DFT results

formula, functional, remark, result
Ag₃Sn(001) on top of CdZnTe₂(001) [zincblende (100)], r²SCAN+rVV10, this method failed a lab check: work of separation, interfacial work of separation 0.60 J/m^2
MgH₂(110) on top of YCuO₂(112̄2), r²SCAN+rVV10, -, interfacial work of separation 1.21 J/m^2; shortest interatomic distance across the interface 1.98 Å; interfacial dipole 0.77 eV
HfN(110) (rock salt structure)–Cu(001) interface, r²SCAN+rVV10, -, interfacial work of separation 3.01 J/m^2; W_adh (upper limit 2 × metal surface energy) 3.01 J/m^2; Young–Dupré contact angle 61 deg; metal–substrate distance 2.17 Å
CuMnAs(100) on top of NiSi₂(111), r²SCAN+rVV10, -, interfacial work of separation 2.31 J/m^2; shortest interatomic distance across the interface 2.33 Å; contact potential difference (CPD) -0.55 eV
"AgAlSe₂(101) on top of MgGeAs₂(101), coincidence cell 2", r²SCAN+rVV10, -, interfacial work of separation 0.87 J/m^2; shortest interatomic distance across the interface 2.42 Å; interfacial dipole 0.76 eV
TiRu(110) on top of GdTaO₄(010), r²SCAN+rVV10, this method failed a lab check: work of separation, interfacial work of separation 1.82 J/m^2
Nd₂O₂Se(0001) on top of GdVO₄(110), r²SCAN+rVV10, -, interfacial work of separation 0.92 J/m^2; shortest interatomic distance across the interface 2.13 Å; interfacial dipole -0.82 eV
P63/mmc Be(0001) on P-6m2 InSe(0001), r²SCAN+rVV10, this method failed a lab check: work of separation, interfacial work of separation 0.25 J/m^2